Calculated properties

| Formula | Symmetry | System | Method | Remark | Result |
|---|---|---|---|---|---|
| diamond cubic Si | Fd-3m | Re_Si center, charge 0, spin 1/2, about D2d symmetry, nucleus: Si with 4 Si at 2.35 to 2.36 Å, 3.86 Å from the atom with the most spin, mean of 8 alike | DD-PBE0 on HSE06 geometries | a mean over unlike nuclei or directions | net spin within the atom's Voronoi cell 0.015 electrons |
| aqueous cleavage of the Hf-O bond of Hf(OH)3-OTi(OH)3 (a cluster model of doped or mixed HfO2) by HF with H3O⁺ | - | via initial addition of the incoming ligand to the metal, 1 M etchant as a preformed complex, 3 added explicit waters | LC-ωPBE-D3(BJ)/SMD//B3LYP-D4 | this method missed its lab check; in ωB97M-V/SMD it lies below a neighboring minimum, so is no barrier from that side; includes the metal's uptake of water; the metal may hold too few waters; forms with a further bridge, which can be much lower, were left out | TS2 free energy vs. free reactants (2 H transfers, 25 °C) -91.4 kJ mol⁻¹ |
| bare β-Si3N4(0001) | - | Cl atom (in BCl2; bonded to B, and to Si of the surface) of reacted BCl3 (split into BCl2 (on N and Si) and Cl (on Si)), coverage 0.67 per nm² | r2SCAN on r2SCAN+rVV10 geometries | the surface is metastable, as it has a lower form; other products may be lower | Bader charge on Cl in the ground state -0.71 e; Bader charge on Cl in the core-hole state, including the charge of the hole -0.03 e; screening electrons gained by the adsorbate with the core hole (Bader count, which overstates charge transfer) 0.26 |
| N vacancy in a stack of monoclinic ZrO2(010) between TiN(001) electrodes with 5.5 more O per nm² | - | electrode site coordinated to 6 Ti, 4.3 Å in from interface 1, density per area 9.2×10¹³ cm⁻² | PBEsol | one site in one model; only its sign was checked against measurements | ΔΦ_B,n (> 0 when the effective work function increases) 0.02 eV |
| the gas-phase reaction SiH3Cl → SiH3 + Cl | - | - | a collision-limit estimate on PBE0-D3(BJ) | not checked against measurements | upper-limit estimate of log10(k_∞ / s⁻¹) at T = 200 °C -32.2; upper-limit estimate of log10(k_∞ / s⁻¹) at T = 300 °C -23.7; upper-limit estimate of log10(k_∞ / s⁻¹) at T = 400 °C -17.7 |
| adatom of H on free-standing monolayer WS2 (2H) under 2% biaxial tension | - | - | rev-vdW-DF2 | the same atoms are lower as another defect; such values missed their lab check | transition level ε(+/0) measured from the VBM 0.87 eV; donor ionization energy (+/0) 0.58 eV; CTL (+1/0) w.r.t. vacuum -4.99 eV |
| Au | Fm-3m | free-standing [100] nanowire (d = 1.07 nm), periodic cell containing 21 atoms | PBEsol on rescaled r2SCAN geometries | this method missed its lab check on elements' work functions | work function Φ 5.08 eV |
| O-vacancy defect with H and F added, near the a-HfO2/a-InGaZn4O7 heterointerface | - | distance from interface 1 into the amorphous HfO2: 0.2 Å | HISS | one site in one model; one charge is only metastable; includes a wider rearrangement of the stack; the same calculation in HSE06 missed its lab check | defect level (+2/0) above E_V of a-InGaZn4O7 4.44 eV |
| fluorine interstitial (F_i) in a-InGaZnO4 quenched at a rate of 3 K/ps | - | fluoride site in the -1 state, F bound to 2 Zn (1.97, 2.06 Å), E_F at the CB edge, ref. ½F2 | HSE06 | a learned potential made the glass; not checked against measurements; one site in one model | formation energy at charge -1 -3.11 eV |
| CH3C(CH3)NC(CH3)(O)O/Cu(111) | - | - | rev-vdW-DF2 | - | shortest adsorbate-to-substrate O–Cu bond distance 1.96 Å; longest intra-adsorbate C-C bond length 1.53 Å; longest intra-adsorbate C-N bond length 1.48 Å; r(C–O) within the adsorbate 1.42 Å |
| reaction HfI* + H* → Hf* + HI* on Si-terminated HfSi(210) (axes b < c < a) | - | - | optB88-vdW//rev-vdW-DF2 | the same calculation in rev-vdW-DF2 missed its lab check; only an estimate, as no saddle converged | activation energy relative to the separately adsorbed reactants 2.71 eV |
| ScIr3B4 | P63/m | r2SCAN structure | r2SCAN + spin-orbit coupling + Boltzmann transport with a constant mean free path | not checked against measurements | orbital MR (B ⊥ I, Bλ = 100 T nm, three-axis average) 2.7 %; orbital MR (B ⊥ I, Bλ = 1000 T nm, three-axis average) 98 %; orbital Δρ/ρ (B ∥ I, three-axis average, Bℓ = 100 T nm) 0.74 %; orbital Δρ/ρ (B ∥ I, three-axis average, Bℓ = 1000 T nm) 15 % |
| methylated a-SiO2 representing SiOCH, with surface densities of 2.8 nm⁻² for Si-CH3 and 1.4 nm⁻² for OH | - | reaction Mo(cht)(CO)3 → Mo(cht)(CO)2* + CO (Mo(cht)(CO)3 = tricarbonyl(cycloheptatriene)molybdenum), 1.45 nm² surface unit cell, gas-phase pressure of 10 Pa | transition-state theory on r2SCAN+rVV10 | this method missed its lab check on sticking probabilities; one patch of a glass that a learned potential made; the slab may have a lower form; with estimated vibrations | Arrhenius activation energy for reaction from the adsorbed state (250 °C) 1.72 eV; log10 of the frequency factor for reaction of the adsorbed molecule in s⁻¹ at 250 °C 13.2; base-10 logarithm of the unimolecular rate constant from the adsorbed state in s⁻¹ at 250 °C -3.3; log10(k_rev/s⁻¹) at 250 °C 11.6; lg of the reactive collision probability at the surface at 250 °C -15.0 |
| 4H-SiC | P6_3mc | Ni_i center | r2SCAN with HSE06 band edges | a lower state may be missing; less sure for a partly filled d or f shell; a charge may not be stable; the host's gap may be too narrow | transition level ε(2+/+) measured from the VBM 0.29 eV; transition level ε(2+/+) measured down from the CBM 2.85 eV |
| wurtzite GaN | P63mc | Ru on Ga's site, net spin 1 μB at charge 0 and 2 μB at charge -1, in a metastable form at charge -1 | HSE06 | the carrier changes its orbital on the way; such barriers missed their lab check, and real ones can be far lower | electron capture barrier E_b (classical, CCD, initial charge state q = 0) 0.08 eV; Marcus barrier for electron capture in charge state 0 0.08 eV; Marcus hole-capture barrier, q = -1 2.30 eV |
| BuSH adsorbed on bare Ru(0001) | - | coverage 0.99 per nm², intact | r2SCAN+rVV10 | this method missed its lab check; at best metastable, as a reacted form is lower in r2SCAN+rVV10 | E_slab+ads − E_slab − E_ads,free -2.09 eV |
| reaction TiCp(NH)Cl3* → TiCp(NH)Cl2* + Cl* on N/Ti-terminated TiN(100) | - | - | optB88-vdW//rev-vdW-DF2 | this method puts whole depositions too far uphill | Δ_rE for separately adsorbed species 0.13 eV |
| unimolecular gas-phase decomposition of In(OAc)2 to In(OAc) + OAc | - | - | B2GP-PLYP-D3(BJ)//ωB97X-D3(BJ) | not checked against measurements | dissociation energy at 0 K 2.03 eV |
| intact O2 molecule in the interstitial space of amorphous In–Ga–Zn oxide (In/Ga/Zn = 1/2/1) | - | - | HISS | a learned potential made the glass; not checked against measurements, and a related check on crystals missed | standard deviation σ of the (0/-2) transition energy level over sites adjoining voids 0.19 eV; standard deviation σ of the (0/-1) transition energy level over sites adjoining voids 0.30 eV; standard deviation σ of the (-1/-2) transition energy level over sites adjoining voids 0.23 eV |
| adlayer of CN on Al-terminated γ-TiAl(110) | - | A = 1.37 nm² | optB88-vdW//rev-vdW-DF2 | not checked against measurements; the surface itself rearranges; lies above a mixture of thinner and denser layers in rev-vdW-DF2; may be far too high, as forms that rebuild the surface were set aside | average formation energy per adsorbate at a coverage of 11.7 nm⁻², relative to gas-phase CH4, NH3 and H2 1.41 eV |
| monoclinic ZrO2 | P21/c | vacancy of O next to a vacancy of O, charge -1, spin 1/2, on the O site with 4 Zr at a mean 2.21 Å and the O site with 4 Zr at a mean 2.21 Å, about Ci symmetry, nucleus: O with 3 Zr at 2.06 to 2.12 Å, 2.06 Å from the atom with the most spin, mean of 2 alike | PBEsol on HSE06 geometries | - | ¹⁷O isotropic hyperfine coupling constant 1.63 MHz; b(¹⁷O) in A∥ = a + 2b -1.17 MHz; net spin within the atom's Voronoi cell 0.015 electrons |
| WSi2 | I4/mmm | Co diffusing by the vacancy mechanism, occupying the W lattice site, associated with a missing W atom | RPBE on r2SCAN geometries | the same calculation in r2SCAN missed its lab check; may not be converged with the cell's size; an upper bound | extrinsic diffusion activation energy (fixed vacancy concentration) 5.94 eV |
| free-standing (110) slab of polar orthorhombic (Pca21) HfO2 with 8 cation layers | - | polar c axis, 3 O adsorbed as peroxide per 36 Å² cell on each surface | r2SCAN+rVV10 | not checked against measurements | mean bond length of peroxide O bound to 3 cations (at the face with the higher vacuum level) 2.14 Å; mean Bader charge of peroxide O bound to 3 cations (at the face with the higher vacuum level) -0.78 e |
| tetragonal (P42/nmc) ZrO2 with Ca on 3.12% of the cation sites and Ta on 6.25% of the cation sites | - | stress-free, one quasi-random Zr29Ta2CaO64 cell | r2SCAN | the same calculation in r2SCAN+rVV10 missed its lab check | mean strain-clamped static permittivity, electronic plus ionic 55.8; minimum principal value of the static relative permittivity tensor at fixed strain 19.6; median principal value of the static relative permittivity tensor, constant strain 68.6; highest principal static k value at fixed strain 79.2 |